First-principles data

Crystal  Space group  Method  Result
C8H2Ni2O6  R-3  r2SCAN+rVV10  electron density of states mass 16 m_e; effective density of conduction states at 300 K 1.6e+21 per cm³; distance to the next conduction band of its spin 0.00 eV; hole mass 39 m_e; hole density of states mass 11 m_e; effective density of valence states at 300 K 8.7e+20 per cm³
BaLaAgS3  Cmcm  r2SCAN+rVV10  elastic constant (C44) 6.6 GPa; elastic constant (C55) 29.6 GPa; elastic constant (C66) 37.8 GPa
Ba8PtAg2Au  P2/m  r²SCAN  electrons per atom (filled shells, Au 5d) 9.8; band centre from the Fermi level (filled shells, Au 5d) -4.88 eV
SrTeSe2  Cmc21  r2SCAN+rVV10  hole mass (along c) 0.71 m_e; hole mass (along a) 1.1 m_e; hole mass (along b) 1.8 m_e
MgGaRhO4  P4122  r²SCAN  mean electron mass 1.20 electron masses
Ir2InB  Imm2  r²SCAN  quadrupole coupling size (B) 0.497 MHz; highest NQR line (B) 0.249 MHz
Ca3Cu2Zn2Si4  Immm  r²SCAN  field gradient Vzz (Cu) -0.37 ×10²¹ V/m²; field gradient's asymmetry (Cu) 0.13; quadrupole coupling size (Cu) 1.99 MHz; highest NQR line (Cu) 0.997 MHz; field gradient Vzz (Zn) 9.15 ×10²¹ V/m²; field gradient's asymmetry (Zn) 0.10
C6HF3N4  P212121  r2SCAN+rVV10  electron mass (along a) 4.6 m_e; electron mass (along b) 13 m_e
RuBr3  P63/mcm  r2SCAN+rVV10  states at the Fermi level per eV per atom of its element (Ru 4d) 1.59; states at the Fermi level per eV per atom of its element (Br 4p) 0.35
NaIn2TiI6  P1  HSE  theoretical least direct gap 1.90 eV; theoretical band gap with spin-orbit coupling 1.76 eV
CsNaPaS3  P21/m  r2SCAN+rVV10  band centre from the valence band top (filled shells, S 3p) -3.28 eV
MgPt2Al5  Immm  r²SCAN  field gradient Vzz (Mg) 2.82 ×10²¹ V/m²; field gradient's asymmetry (Mg) 0.49; quadrupole coupling size (Mg) 13.6 MHz; highest NQR line (Mg) 3.90 MHz
LiInCl4  C2/m  r2SCAN+rVV10  hole density of states mass 9.6 m_e; effective density of valence states at 300 K 7.4e+20 per cm³; distance to the next valence band 0.09 eV
CuAuAl2Te4  Pmn21  r2SCAN+rVV10 shifted to the HSE06 gap  refractive index at long wavelengths 2.93; electronic permittivity 8.58; refractive index at 589 nm 3.34; birefringence at long wavelengths 0.100; birefringence at 589 nm 0.205; onset of direct absorption at 1 per μm 1.78 eV
Sr3Pd2Ga4  C2/m  r²SCAN  elastic constant (C11) 80.0 GPa; elastic constant (C12) 40.1 GPa; elastic constant (C13) 33.2 GPa; elastic constant (C22) 104 GPa; elastic constant (C23) 41.0 GPa; elastic constant (C33) 85.2 GPa
YNiIr2Si2  Imma  r²SCAN  nearest neighbours (Ni–Si) 2.33 Å; nearest neighbours (Ir–Si) 2.43 Å; nearest neighbours (Y–Ir) 3.02 Å
LiScI4  C2/m  r2SCAN+rVV10  nearest neighbours (Sc–I) 2.83 Å; nearest neighbours (Li–I) 2.93 Å
Sr2InAlS5  Cmc21  r2SCAN + SOC  r2SCAN gap with the coupling 2.47 eV
PtTe2F  C2/m  r2SCAN+rVV10  bulk modulus 40 GPa
Sc8Cu2In  C2/m  r²SCAN  field gradient Vzz (Cu) 2.92 ×10²¹ V/m²; field gradient's asymmetry (Cu) 0.94; quadrupole coupling size (Cu) 15.5 MHz; highest NQR line (Cu) 8.84 MHz; field gradient Vzz (In) 3.29 ×10²¹ V/m²; field gradient's asymmetry (In) 0.50
BaFeNiAs2  I-4m2  r²SCAN  volume 21 Å³ per atom
SrNpZrO6  P-31c  r²SCAN  energy of formation -3.3 eV per atom
Ba2Ag7Zn2  C2/m  r²SCAN  colour CIELAB (L*) 86; colour CIELAB (a*) 0.00; colour CIELAB (b*) 7; colour CIELAB (C*) 7
La2Ni3RhP4  P-4m2  r²SCAN  band centre from the Fermi level (filled shells, Rh 4d) -3.17 eV; electrons per atom (filled shells, P 3p) 3.6; band centre from the Fermi level (filled shells, P 3p) -4.39 eV
HfTaV2Ge2  P4mm  r²SCAN  states at the Fermi level per eV per atom of its element (Hf 5d) 0.44; states at the Fermi level per eV per atom of its element (Ta 5d) 0.62; states at the Fermi level per eV per atom of its element (V 3d) 0.56; states at the Fermi level per eV per atom of its element (Ge 4s) 0.004; states at the Fermi level per eV per atom of its element (Ge 4p) 0.062
LaY2Te3  Immm  r2SCAN+rVV10  electrons per atom (filled shells, La 5d) 2.3; electrons per atom (filled shells, La 4f) 0.2; band centre from the Fermi level (filled shells, La 4f) -2.00 eV; electrons per atom (filled shells, Y 4d) 2.2; electrons per atom (filled shells, Te 5s) 1.6; band centre from the Fermi level (filled shells, Te 5s) -12.69 eV
Sr2PtHfO6  Fm-3m  r²SCAN  mean electron mass 0.51 electron masses
RhIrAl4  C2/m  r²SCAN  electrons per atom (filled shells, Rh 4d) 8.4; band centre from the Fermi level (filled shells, Rh 4d) -3.41 eV; electrons per atom (filled shells, Ir 5d) 8.1; band centre from the Fermi level (filled shells, Ir 5d) -3.64 eV; electrons per atom (filled shells, Al 3p) 2.2; band centre from the Fermi level (filled shells, Al 3p) -4.67 eV
Na3LiTi2Se6  C2/m  r²SCAN  hole mass (along a) 0.31 m_e; hole mass (along b) 0.47 m_e; hole mass (normal to the ab plane) 5.9 m_e
CoAs2O4  P42/m  r2SCAN+U  elastic constant (C11) 81.2 GPa; elastic constant (C12) 68.1 GPa; elastic constant (C13) 36.5 GPa; elastic constant (C33) 150 GPa; elastic constant (C44) 32.4 GPa; elastic constant (C66) 47.3 GPa
Ba3In2TeO9  P-3m1  r2SCAN shifted to the HSE06 gap  refractive index at 589 nm (across c) 2.06; refractive index at 589 nm (along c) 2.10
Cs4MoF7  C2/m  r2SCAN+U  mean field temperature 74 K; Curie Weiss temperature -74 K; magnon bandwidth 13 meV; fastest magnon speed 8.1 km/s